First-principles data

PBE predicts that the neutral titanium vacancy (site 3 of 3) in NbSi₄Ti₃ (Pmmm, no. 47) (32-atom simulation cell) has a mean outward shift of the defect site's first shell of neighbours of -0.090 Å and a largest shift of a host atom of 0.156 Å.

PW91 gives rocksalt NZr (Fm3̄m, no. 225) a density of states within about 0.4 eV of the Fermi level of 0.337 states/eV per atom.